DFT results

Compound & System & Functional & Remark & Result \\
\hline
InGaZnO$_4$ quenched into the amorphous state at 270 K ps⁻¹ & O atom (bonded to 2 In and 2 Zn; 3.80 Å from the defect) at an O vacancy (charge +2; the missing O was bonded to 1 In, 1 Ga and 1 Zn; nearest metals In at 2.6 Å, Zn at 2.7 Å, Zn at 2.8 Å, Ga at 2.9 Å and In at 3.1 Å) & r2SCAN & such values missed their lab check; a learned potential made the glass; includes a lasting rearrangement of the glass & quadrupole coupling C_Q of ¹⁷O 2.69 MHz; field-gradient asymmetry η 0.80 \\
gallium zinc oxide (amorphous, 2 Ga per 1 Zn) & O atom (bonded to 2 Ga and 1 Zn; 2.88 Å from the defect) at an O vacancy (charge 0; the missing O was bonded to 3 Ga; nearest metals Ga at 1.4 Å, Ga at 1.6 Å, Ga at 2.3 Å, Zn at 3.2 Å and Ga at 3.3 Å) & HSE06 on r2SCAN geometries & such values missed their lab check; a learned potential made the glass & quadrupole coupling C_Q of ¹⁷O 5.53 MHz \\
amorphous In$_2$O$_3$ (a-In$_2$O$_3$) & O atom (bonded to 4 In; 3.57 Å from the defect) at interstitial H (charge -1; as a hydroxyl; nearest metals In at 2.6 Å, In at 2.7 Å, In at 2.8 Å, In at 2.9 Å and In at 3.0 Å) & LAK on r2SCAN geometries & such values missed their lab check; a learned potential made the glass; metals trap two of the electrons, and in HSE06 such forms are almost never as stable as charge +1; includes a lasting rearrangement of the glass & quadrupole coupling C_Q of ¹⁷O 3.98 MHz \\
amorphous In-Ga-Zn-O (In:Ga:Zn = 4:2:3) & O atom (bonded to 1 In and 2 Ga at 1.83 to 2.15 Å), non-defective cell, melt-quench realization 1 & HSE06 on r2SCAN geometries & such values missed their lab check; a learned potential made the glass & quadrupole coupling C_Q of ¹⁷O -3.07 MHz \\
indium zinc oxide (amorphous, 1 In per 1 Zn) & O atom (bonded to 3 In and 1 Zn; 3.66 Å from the defect) at interstitial H (charge -1; as a hydroxyl; nearest metals In at 2.3 Å, In at 2.7 Å, Zn at 2.8 Å, In at 2.8 Å and Zn at 3.0 Å) & r2SCAN & such values missed their lab check; a learned potential made the glass; it may ionize in a larger cell; metals trap two of the electrons, and in HSE06 such forms are almost never as stable as charge +1; includes a lasting rearrangement of the glass & quadrupole coupling C_Q of ¹⁷O 2.34 MHz; field-gradient asymmetry η 0.85 \\
amorphous In-Ga-Zn-O (In:Ga:Zn = 3:1:2) & O atom (bonded to 3 In and 1 Zn; 3.23 Å from the defect) at an O vacancy holding one H (charge -1; as H on metal; the missing O was bonded to 3 In; nearest metals In at 1.5 Å, In at 2.2 Å, Ga at 2.5 Å, In at 2.7 Å and In at 3.5 Å) & LAK on r2SCAN geometries & such values missed their lab check; a learned potential made the glass; it may ionize in a larger cell; metals trap two of the electrons, and in HSE06 such forms are almost never as stable as charge +1; includes a lasting rearrangement of the glass & quadrupole coupling C_Q of ¹⁷O 2.42 MHz \\
amorphous In-Ga-Zn oxide (In:Ga:Zn = 5:1:6) & O atom (bonded to 2 In and 2 Zn at 1.94 to 2.18 Å), defect-free, quenched sample 4 & r2SCAN with semicore states & such values missed their lab check; a learned potential made the glass & quadrupole coupling C_Q of ¹⁷O 1.10 MHz \\
amorphous In-Ga-Zn-O (In:Ga:Zn = 2:1:2) & O atom (bonded to 3 In; 3.63 Å from the defect) at an O vacancy holding two H (charge 0; as two H on metals; the missing O was bonded to 1 In, 1 Ga and 2 Zn; nearest metals Zn at 2.0 Å, Zn at 2.0 Å, Ga at 2.5 Å, In at 2.8 Å and Zn at 3.1 Å) & LAK on r2SCAN geometries & such values missed their lab check; a learned potential made the glass; includes a lasting rearrangement of the glass & quadrupole coupling C_Q of ¹⁷O 4.35 MHz \\
amorphous In-Ga-Zn-O (In:Ga:Zn = 3:1:1) & O atom (bonded to 3 In and 1 Ga; 3.31 Å from the defect) at interstitial H (charge +1; as a hydroxyl; nearest metals Ga at 2.6 Å, In at 2.6 Å, In at 2.6 Å, In at 3.0 Å and Zn at 3.2 Å) & r2SCAN & such values missed their lab check; a learned potential made the glass & quadrupole coupling C_Q of ¹⁷O 2.30 MHz; field-gradient asymmetry η 0.55 \\
amorphous In-Ga-Zn-O (In:Ga:Zn = 4:1:1) & O atom (bonded to 4 In; 2.63 Å from the defect) at an O vacancy (charge +2; the missing O was bonded to 3 In and 1 Zn; nearest metals Zn at 2.1 Å, In at 2.4 Å, In at 2.7 Å, In at 2.8 Å and Ga at 3.2 Å) & r2SCAN & such values missed their lab check; a learned potential made the glass; includes a lasting rearrangement of the glass & quadrupole coupling C_Q of ¹⁷O -2.78 MHz; field-gradient asymmetry η 0.73 \\
amorphous In-Ga-Zn oxide (In:Ga:Zn = 1:1:2) & O atom (bonded to 2 In and 2 Zn at 1.95 to 2.27 Å), defect-free, quenched sample 4 & HSE06 on r2SCAN geometries & such values missed their lab check; a learned potential made the glass & quadrupole coupling C_Q of ¹⁷O 2.70 MHz \\
amorphous In-Ga-Zn oxide (In:Ga:Zn = 2:1:1) & O atom (bonded to 2 In and 1 Ga; 3.24 Å from the defect) at interstitial H (charge -1; as H on metal; nearest metals Ga at 1.6 Å, Zn at 2.4 Å, In at 2.7 Å, In at 3.3 Å and In at 3.3 Å) & HSE06 on r2SCAN geometries & such values missed their lab check; a learned potential made the glass; usually not the lowest form at this charge & quadrupole coupling C_Q of ¹⁷O 5.18 MHz \\
amorphous In-Ga oxide (In:Ga = 1:5) & O atom (bonded to 1 In and 2 Ga at 1.81 to 2.20 Å), defect-free, quenched sample 1 & HSE06 on r2SCAN geometries & such values missed their lab check; a learned potential made the glass & quadrupole coupling C_Q of ¹⁷O -4.60 MHz \\